Calculated properties

HSEsol predicts that a Ga2 In3 P5(100) slab (space group Imm2, #44) (film 8.0 angstroms in thickness) has a computed energy gap of 1.85 eV. r²SCAN gives the (010) surface of BaCaNi (space group P21/m) (10.4 Å film) a work function of 2.48 eV. TASK gives an Al4 In1 P1 Sb4(100) slab (space group I-4, #82) (film 14.4 angstroms in thickness) a computed direct band gap of 0.937 eV. MACE-MPA-0 (machine-learned potential) predicts that Co4 Pt5 Zn1 (space group P4/mmm, #123) has a volume per atom of 13.7 A^3/atom. r²SCAN predicts that Mn_Mo in C1 Mo1 N1 Nb1 (space group P-6m2, #187) (site fraction 1/8) has an electronic DOS in a window of about ±0.4 eV centered on the Fermi energy of 0.384 states/eV per atom. r²SCAN gives v_Sc (q = 0) (site 3 of 3) in S1 Sc5 Se4 (space group Immm, #71) (30-site supercell) a mean outward displacement of first-shell atoms from the defect site of 0.006 angstrom and a maximum host-atom displacement of 0.096 angstrom. r2SCAN+D3(BJ)-ATM gives Ce_Hf in Hf1 S3 (space group P21/m, #11) (site fraction 1/12) a substitutional energy of -0.40 eV. r2SCAN+D3(BJ) gives a Cu1 Sr2(101) slab (space group I4/mmm, #139) (film 11.0 angstroms in thickness) an E_surf of 0.64 J/m². N12 gives Pb_Ga (site 4 of 5) in As1 Ga5 In3 P7 (space group Pmm2, #25) (site fraction 1/10) (remark: doubtful: it includes the strain energy of another functional's geometry) a substitutional energy of 2.00 eV. HSE predicts that Ta_Cu in Ba2 Cu1 O3 (space group Immm, #71) (site fraction 1/5) has a substitutional energy of -4.77 eV. r²SCAN predicts that Ga13 Mg3 (space group Amm2, #38) has an a-axis length of 8.247 angstrom, a cell length b of 8.301 angstrom and a unit cell dimension c of 8.399 angstrom. optB88-vdW gives the (110) surface of Ir3Zn7 (space group C2/m) (14.7 Å film) an electronic DOS in a window of about ±0.2 eV centered on the Fermi energy of 0.326 states/eV per atom.